reaction H2O* → OH* + H* on Mo(110) with 1.1 toluene per nm² preadsorbed, lateral cell area: 1.75 nm² by harmonic transition-state theory on rev-vdW-DF2 (remark: this method missed its lab check on clean surfaces' barriers; any barrier to entering the layer is left out) -> log10(reaction probability per collision from the gas) at 300 °C, site blocking by the layer ignored -0.2
adsorbed CH3OH → adsorbed CH3O + adsorbed H on Rh(111) bearing 2.5 Me-amd ligands per nm², 1.57 nm² cell, Me-amd: N,N'-dimethylacetamidinate by harmonic transition-state theory on rev-vdW-DF2 (remark: this method missed its lab check on clean surfaces' barriers; any barrier to entering the layer is left out) -> log10(reaction probability per collision from the gas) at 300 °C, site blocking by the layer ignored -2.8
O3(a) → O2(a) + O(a) on the Ru(0001) surface with a preadsorbed oxygen density of 9.8 atoms/nm², lateral cell area: 1.02 nm² by harmonic transition-state theory on RPBE//rev-vdW-DF2 (remark: any barrier to entering the layer is left out; no saddle was found on the path) -> log10(reaction probability per collision from the gas) at 300 °C, site blocking by the layer ignored 0.0
reaction Ir(C2H4)2(Cp)* → Ir(C2H4)2* + (Cp)* on Ir(111) precovered with 1.2 (Cp) per nm², lateral cell area: 1.61 nm² by harmonic transition-state theory on RPBE//rev-vdW-DF2 (remark: any barrier to entering the layer is left out; DFT didn't follow the whole path; may be too fast, as any rise to the separated fragments isn't counted) -> log10(reaction probability per collision from the gas) at 300 °C, site blocking by the layer ignored -23.1